* D022 Al3Ti [I4/mmm]: DFT-HSE06 volume 15.6 Å3/atom
* Zn2CaCs2S4 [C2/m], uniaxially strained by +1% along [010]: DFT-r2SCAN volume 26.8 Å3/atom
* Co6SiGe3 [Cm]: DFT-r2SCAN volume 12.2 Å3/atom
* Rh2FeHf3 [P4/mmm], biaxially strained by +1.2% in the (001) plane: DFT-PBEsol volume 16.4 Å3/atom
* Tl3SbBr6 [Fm-3m]: WC volume 37.4 Å3/atom
* Sr4CuAuBi2 [P4/mmm]: optB88-vdW volume 31.4 Å3/atom
* SnRh10Ge5 [Pm]: DFT-PBEsol volume 14.2 Å3/atom
* Ni4BSi [P4/mmm]: DFT-r2SCAN volume 10.7 Å3/atom